{"formula": "CH3C(CH2)NCCH2 adspecies on the Si termination of NiSi2(111)", "xc": "detailed balance with unit sticking on rev-vdW-DF2", "remark": "this method missed its lab check on binding energies", "desorption rate constant at 200 °C, log10(k/s⁻¹)": -5.4, "desorption rate constant at 300 °C, log10(k/s⁻¹)": -1.0, "desorption rate constant at 400 °C, log10(k/s⁻¹)": 2.0}
{"formula": "gaseous Mo(NtBu)(OH)", "case": "name: (tert-butylimido)(hydroxo)molybdenum", "xc": "ωB97X-D3(BJ)", "zero-point energy correction [eV]": 3.802}
{"formula": "chlorine adatom on a clean silver (111) surface", "case": "0.87 adsorbates per nm²", "xc": "rev-vdW-DF2", "remark": "the same calculation in r2SCAN+rVV10 missed its lab check", "adsorption energy, defined as E(adsorbate/surface) − E(surface) − E(free adsorbate) [eV]": -3.13, "adsorption energy relative to ½ Cl2 [eV]": -1.71}
{"formula": "α-cristobalite SiO2(101) with 4.9 Q3 silanols (single Si-OH) per nm²", "case": "reaction O-InMe2* + H2O + H2O → O-InMe(OH)* + CH4 + H2O (co-reactant's ligand exchange; following O-H* + InMe3 → O-InMe2* + CH4; the grafted In is bonded to one O and one OH of the surface), surface supercell of 1.63 nm²", "xc": "r2SCAN+rVV10", "Bader charge of the reacting In atom at the transition state [e]": 1.60, "Bader charge of the reacting C atom at the transition state [e]": -0.50}